Computed values

1. diamond cubic silicon in Fd$\bar{3}$m, B-vacancy complex (B$_{\mathrm{Si}}$–V$_{\mathrm{Si}}$), charge 0, spin 1/2, about Cs symmetry, nucleus: Si with 4 Si at 2.36 Å, 3.81 Å from the atom with the most spin: r²SCAN on HSE06 geometries net spin within the atom's Voronoi cell 0.035 electrons